formula & space group & functional & result \\
\hline
orthorhombic K5CsO2I2 & Cmmm & r²SCAN+SOC & SOC-induced valence-band spin splitting 0.00 meV; spin-splitting parameter α of the valence band 0.00 eV Å; conduction-band spin splitting 0.00 meV; spin-splitting coefficient α for conduction electrons 0.00 eV Å \\
ZrCuP & I4/mmm & DFT-r2SCAN & shortest Cu–P bond length 2.53 Å; shortest Zr–P bond length 2.65 Å \\
orthorhombic Y4NCl6 & Pbam & r²SCAN+rVV10 & shortest Y–N bond length 2.39 Å; shortest Y–Cl bond length 2.71 Å \\
monoclinic TiSc2Na3Te6 & C2/m & r²SCAN+rVV10 & Te 5p-band center vs. VBM (occupied states) -2.55 eV \\